r2SCAN predicts that NiPd2Zn (space group Fm-3m) has a formation energy of -0.28 eV per atom.